First-principles data

According to HSE06-D3(BJ)//r2SCAN+rVV10 with a CCSD(T) cluster correction, the etch step (*O)SiF3 + CH3F(g) → *OCH3 + SiF4(g) (CH3F breaking the last Si-O back bond; once the site has reacted with 2 HF) on amorphous SiO2 with 4.1 OH per nm² (at the Si that starts bonded to F at 1.56, F at 1.57, F at 1.57 and O at 1.60 Å, whose 1.60 Å bond breaks, 1.45 nm² cell) (remark: not checked against measurements; a better way to the gas may need less; one patch of a glass that a learned potential made; one site of one small amorphous model; the surface is metastable, as it has a lower form) has an E_des of the gaseous product of 0.31 eV.